MS1 run on Ca2SnTe3 in No. 164 (remark: doubtful: it includes the strain energy of another functional's geometry) finished: formation energy = -1.20 eV per atom
SOGGA run on BaCaGe in No. 62 (remark: doubtful: it includes the strain energy of another functional's geometry) finished: formation energy = -0.59 eV per atom